crystal & system & functional & remark & initial-state component of the Ge 3d5/2 binding energy shift with respect to the substrate line [eV] \\
\hline
bare (100)-oriented germanium surface with asymmetric dimers in a primitive (2×2) pattern & surface Ge atom (bonded to 2 Ge, and to O of the adsorbate; 0.8 Å below the adsorbate-free surface's top heavy atom) beside reacted N2O (split into N2 (with no bond to the surface) and O (on Ge)), surface coverage 0.78 nm⁻² & r2SCAN ΔSCF on r2SCAN+rVV10 geometries & a 3p hole stands in for the 3d one; other products may be lower & 0.69 \\